monoclinic BiAgBaSe3 (010) surface (P21/m), 8.5 Å film by HISS → ionization potential 5.58 eV
rhombohedral LuNa3Cl6 (10-10) surface (R-3), 8.1 Å film by BLYP+D3 → ionization potential 6.53 eV
Ge3AsP2 (C2/m), sheet, 1 layer by rVV10 → ionization potential 5.64 eV
Hg2Zn3SeTe4 (R3m), (11-20) surface, 8.7 Å film by r2SCAN → ionization potential 5.43 eV
tetragonal Rb2TeCl2Br4 (101) surface (I4/m), 18.3 Å film by LDA → ionization potential 6.33 eV
monoclinic Ti2CrTe4 (110) surface (C2/m), 3.6 Å film by r2SCAN → ionization potential 5.01 eV
tetragonal CuGdOSe (100) surface (P4/nmm), 5.8 Å film by r2SCAN → ionization potential 3.43 eV
orthorhombic Zn2HgTe3 (010) surface (Imm2), 19.7 Å film by HISS+SOC → ionization potential 5.40 eV
monoclinic Mo4S5Se2Te (Pm), two-dimensional crystal, 2 layers by HISS (remark: doubtful) → ionization potential 5.24 eV
Cd3SeTe2 (Cc), (010) surface, 13.5 Å film by HSE06 → ionization potential 5.85 eV
orthorhombic Li2SiO3 (110) surface (Cmc21), 4.7 Å film by PBEsol+D3(BJ) → ionization potential 5.57 eV
triclinic CrSr2N3 (001) surface (P-1), 6.0 Å film by r2SCAN+rVV10 → ionization potential 3.33 eV
hexagonal BiAgCa (10-10) surface (P63mc), 4.2 Å film by PBEsol → ionization potential 4.10 eV
ScPS4, Pb dopant on a Sc site in a sheet, 1 in 6 by r2SCAN+rVV10 → ionization potential 6.56 eV
trigonal Hf3S2SeTe3 (P31m), two-dimensional crystal, 1 layer by sX-LDA (remark: doubtful: this k-mesh is coarse for a metal) → ionization potential 5.16 eV
orthorhombic SnCu2MgSe4 (010) surface (Pmn21), 14.0 Å film by HISS+SOC (remark: doubtful: the k-points may have missed a band edge, or a crossing of bands) → ionization potential 5.62 eV
monoclinic BiCd2Ag3O6 (010) surface (C2/m), 15.2 Å film by r2SCAN → ionization potential 5.15 eV
Mo3W2Se10, two-dimensional crystal by LDA → ionization potential 5.75 eV
orthorhombic Rb5ClI4 (100) surface (Immm), 10.0 Å film by PBEsol → ionization potential 5.37 eV
monoclinic Mo3WSe4Te4 (Cm), two-dimensional crystal, 3 layers by rVV10 (remark: doubtful) → ionization potential 5.53 eV
orthorhombic Ag2SiS3 (100) surface (Cmc21), 11.4 Å film by LAK → ionization potential 5.99 eV
trigonal GaYN2 (11-20) surface (P3m1), 7.0 Å film by HSEsol → ionization potential 4.26 eV
HfGeO4 (Cmmm), (010) surface, 13.3 Å film by LAK → ionization potential 7.73 eV
Ni4ZnO5, (001) film, about 7 Å thick ({110} on the underlying cubic axes), with Mn for the outermost Ni by HSE06 → ionization potential 4.50 eV